Simulation summary

* tungsten migration along a Σ5 [001](310) symmetric tilt grain boundary of bcc-Mo: RPBE (remark: the same calculation in r2SCAN missed its lab check) E_seg relative to the most stable bulk Mo site (negative = bound) 0.00 eV